Calculated properties

| compound | symmetry | system | functional | remark | result |
|---|---|---|---|---|---|
| Ti7Ga2O6 | C2/m | dilute Cu solute | r2SCAN | it replaces Ga | ΔH_sol at saturation 0.46 eV; solute-induced volume change -1.6 Å³ per solute atom |
| Ga3CuAs2Se2 | P-4m2 | point defect Mn_Cu | r2SCAN with HSE06 band edges | further charges may be stable | number of unpaired electrons per defect of charge +1 5 |
| VTeO4 | P2_1/c | - | HSE06 | - | calculated monolayer band gap 3.48 eV |
| Nb5Si3 | P63/mcm | dilute P solute | r2SCAN | it replaces Si; with a chemical potential of -1.37 eV for the replaced atom | impurity solution energy relative to its pure element -2.02 eV |
| ε-Bi2O3 | Pccn | S on O's site, site 8e at 0.13 0.06 0.83, in the growth that favours it most | r2SCAN with HSE06 band edges | - | energy of defect formation with the Fermi level at the gap centre 1.13 eV |
| NiSO4 | Cmcm | (112) surface plane, O-terminated, with O beneath | r2SCAN+U | - | on-site magnetic moment μ of the outermost Ni atoms 1.69 μ_B |
| spinel Al2ZnS4 | - | point defect v_Zn, growth conditions giving the lowest defect formation energy | r2SCAN with HSE06 band edges | - | E_form at the VBM (q = +2) -0.01 eV; E_form at the VBM (q = +1) 1.47 eV; E_form at the VBM (q = 0) 2.69 eV; E_form at the VBM (q = -1) 2.93 eV; E_form at the VBM (q = -2) 3.99 eV |
| WCaBa2O6 | I4/m | (001) surface plane, CaWO4-terminated, with O beneath, from the bulk band edges | HSE06 | - | valence band maximum below the vacuum level 6.39 eV |
| antiperovskite SnMn3N | Pm-3m | dilute Cu solute | r2SCAN | it replaces Sn | ΔH_sol at saturation 0.70 eV; solute-induced volume change -9.1 Å³ per solute atom |
| alpha-Al2O3 | - | Hf_Al-C_Al pair | r2SCAN | - | metastable double donor level (2+/+) above Ev 3.40 eV |
| α-quartz SiO2 | P3221 | P on Si's site next to interstitial H | r2SCAN | P_Si–H_i(+2) is lower with its parts further apart | binding energy Eb (positive = bound) for (P_Si-H_i)^2+ formed from P_Si^+ + H_i^+ -1.67 eV |
| wurtzite ZnO | P63mc | Cu on Zn's site next to interstitial Zn | PBE0 | Cu_Zn–Zn_i(+2) has rearranged away from the named sites | binding energy Eb (positive = bound) for (Cu_Zn-Zn_i)^2+ formed from Cu_Zn^0 + Zn_i^2+ 0.59 eV |
| Ag2HgSnTe3S | Cm | Ag vacancy | r2SCAN+rVV10 with HSE06 band edges | - | acceptor level (0/−) above Ev 0.03 eV; acceptor level (0/−) below Ec 0.52 eV |
| β-Ga2O3 | C2/m | Al on Ga's site next to Mg on Ga's site | HSE06 | - | donor level (+/0) above Ev 0.50 eV; donor level (+/0) below Ec 3.68 eV; acceptor level (0/−) above Ev 0.83 eV; acceptor level (0/−) below Ec 3.36 eV |
| rock salt YAs | - | (100) surface plane, YAs-terminated, with YAs beneath | r2SCAN | - | perpendicular relaxation of the outermost yttrium atoms away from the slab's central plane -0.10 Å; perpendicular relaxation of the outermost arsenic atoms away from the slab's central plane 0.06 Å |
| tetragonal BiOCl | P4/nmm | interstitial O | HSE06 | - | donor level (+/0) above Ev 0.54 eV; donor level (+/0) below Ec 3.04 eV; transition level (0/2−) above Ev 2.66 eV; transition level (0/2−) below Ec 0.92 eV |